Simulation summary

[r2SCAN meta-GGA] double perovskite HoO6RuSr2, (010) surface, O-terminated, with O and Sr beneath, from the bulk band edges (remark: 4f levels left out): IP = 5.59 eV